harmonic transition-state theory on optB88-vdW//rev-vdW-DF2 predicts that *W(CH₃) + *O → *W(CH₂) + *OH on W(110) (remark: the same calculation in rev-vdW-DF2 missed its lab check on barriers) has a log10 k_fwd (s⁻¹ per site, unit coverages) at 200 °C of -2.6, a log10 k_fwd (s⁻¹ per site, unit coverages) at 300 °C of -0.2, a log10 k_fwd (s⁻¹ per site, unit coverages) at 400 °C of 1.5 and a log10 of the reverse rate coefficient in s⁻¹ per surface site at 300 °C, for unit coverages of the reacting species of 10.0.

harmonic transition-state theory on r2SCAN+rVV10//rev-vdW-DF2 predicts that the CNH₂* → NH₂* + C* step on the tetragonal WSi₂(112) surface with Si termination (remark: the same calculation in rev-vdW-DF2 missed its lab check on barriers; the surface itself rearranges) has a log10 k_f(200 °C) in s⁻¹ of 2.2, a log10 k_f(300 °C) in s⁻¹ of 4.0, a log10 k_f(400 °C) in s⁻¹ of 5.3 and a log10 of the reverse rate coefficient in s⁻¹ per surface site at 300 °C, for unit coverages of the reacting species of -1.8.

harmonic transition-state theory on r2SCAN+rVV10//rev-vdW-DF2 predicts that the reaction Ru(tmm)(CO)3* → Ru(CO)3* + tmm* on Ru(0001) precovered with 10.1 O per nm² (1.59 nm² cell, tmm: trimethylenemethane) (remark: the same calculation in rev-vdW-DF2 missed its lab check on clean surfaces' barriers; the barrier may be far too high, as the path may not begin at the reactant's lowest pose; DFT didn't follow the whole path; may be too fast, as any rise to the separated fragments isn't counted) has a log10 k_f(200 °C) in s⁻¹ of -7.0, a log10 k_f(300 °C) in s⁻¹ of -3.3, a log10 k_f(400 °C) in s⁻¹ of -0.8 and a log₁₀ of the reaction probability per gas-surface collision at 300 °C, without blocking by the layer of -5.0.

harmonic transition-state theory on optB88-vdW//rev-vdW-DF2 gives the elementary step CH₃C(CH₂)O* + * → CH₃CCH₂* + O* on Mo(110) (remark: the same calculation in rev-vdW-DF2 missed its lab check on barriers) a log10 k_f(200 °C) in s⁻¹ of 7.1, a log10 k_f(300 °C) in s⁻¹ of 8.2, a log10 k_f(400 °C) in s⁻¹ of 9.0 and a log10 of the reverse rate coefficient in s⁻¹ per surface site at 300 °C, for unit coverages of the reacting species of -5.6.

harmonic transition-state theory on optB88-vdW//rev-vdW-DF2 predicts that the reaction Al(CH3CH(CH2)CH3)F* → AlF* + CH3CH(CH2)CH3* on Al-terminated RuAl(100) (remark: the same calculation in rev-vdW-DF2 missed its lab check on barriers) has a log10 k_f(200 °C) in s⁻¹ of 4.7, a log10 k_f(300 °C) in s⁻¹ of 6.1, a log10 k_f(400 °C) in s⁻¹ of 7.1 and a log10 of the reverse rate coefficient in s⁻¹ per surface site at 300 °C, for unit coverages of the reacting species of 8.0.

harmonic transition-state theory on r2SCAN+rVV10//rev-vdW-DF2 gives the reaction (Cp)* → CHCHCHCHCH* on Si-terminated C49-TiSi2(021) (axes a < c < b) (remark: the same calculation in rev-vdW-DF2 missed its lab check on barriers) a log10 k_f(200 °C) in s⁻¹ of 4.1, a log10 k_f(300 °C) in s⁻¹ of 5.5, a log10 k_f(400 °C) in s⁻¹ of 6.5 and a log10(k_rev/s⁻¹) at 300 °C of 4.5.

harmonic transition-state theory on rev-vdW-DF2 predicts that the reaction Rh(hfac)(CO)* → Rh(CO)* + hfac* on Rh(211) (hfac: hexafluoroacetylacetonate) (remark: this method missed its lab check on barriers) has a log10 k_f(200 °C) in s⁻¹ of 3.7, a log10 k_f(300 °C) in s⁻¹ of 5.2, a log10 k_f(400 °C) in s⁻¹ of 6.3 and a log10 of the reverse rate coefficient in s⁻¹ per surface site at 300 °C, for unit coverages of the reacting species of 5.2.

harmonic transition-state theory on rev-vdW-DF2 predicts that the reaction Ti(CH3CH(CH3)OH)(CH3CH(CH3)O)N* → Ti(CH3CH(CH3)O)N* + CH3CH(CH3)OH* on N/Ti-terminated TiN(100) (remark: this method missed its lab check on barriers) has a log10 k_f(200 °C) in s⁻¹ of 4.4, a log10 k_f(300 °C) in s⁻¹ of 5.8 and a log10 k_f(400 °C) in s⁻¹ of 6.8.